Calculated properties

| Crystal | System | Method | Remark | Result |
|---|---|---|---|---|
| InGaZnO₄ (amorphous, low density, 4.75 g/cm³) | O atom (bonded to 1 In, 1 Ga and 1 Zn; 2.54 Å from the defect) at interstitial H (charge -1; as a hydroxyl; nearest metals Zn at 2.3 Å, Ga at 2.3 Å, In at 2.6 Å, In at 2.8 Å and In at 2.8 Å) | HSE06 on r²SCAN geometries | such values missed their lab check; a learned potential made the glass; it may ionize in a larger cell; metals trap two of the electrons, and in HSE06 such forms are almost never as stable as charge +1; includes a lasting rearrangement of the glass | ¹⁷O QCC (C_Q) 5.24 MHz |
| gaseous NiCl2(cod) | cod: 1,5-cyclooctadiene | PBE0-D3(BJ) | a ground state's spin is unsure | E(singlet) − E(triplet) 51.2 kJ/mol |